{"compound": "La3Cu2Ge4", "space_group": "C2/m", "method": "vdW-DF2", "remark": "doubtful: it includes the strain energy of another functional's geometry", "formation energy from the elements [eV atom⁻¹]": -0.60}
{"compound": "trigonal MoNi3Si5", "space_group": "P3m1", "method": "LDA", "remark": "doubtful: it includes the strain energy of another functional's geometry", "formation energy from the elements [eV atom⁻¹]": -0.36}
{"compound": "tetragonal Ag2LiMg3", "space_group": "P4/mmm", "method": "r²SCAN+D3(BJ)", "remark": "doubtful: it includes the strain energy of another functional's geometry", "formation energy from the elements [eV atom⁻¹]": -0.18}
{"compound": "rhombohedral BaNi2Sb2Zr", "space_group": "R3m", "method": "revTPSS", "remark": "doubtful: it includes the strain energy of another functional's geometry", "formation energy from the elements [eV atom⁻¹]": -0.65}
{"compound": "trigonal BeCd3SSe3", "space_group": "P3m1", "method": "r2SCAN", "formation energy from the elements [eV atom⁻¹]": -0.68}
{"compound": "YScN2", "space_group": "C2", "method": "MACE-MPA-0+D3(BJ) (machine-learned potential)", "formation energy from the elements [eV atom⁻¹]": -1.95}
{"compound": "rhombohedral HgMg3S3Te", "space_group": "R3m", "method": "LAK", "remark": "doubtful: it includes the strain energy of another functional's geometry", "formation energy from the elements [eV atom⁻¹]": -1.14}
{"compound": "rhombohedral Al3Ga2NSb4", "space_group": "R3m", "method": "HSE06", "remark": "doubtful: it includes the strain energy of another functional's geometry", "formation energy from the elements [eV atom⁻¹]": -0.09}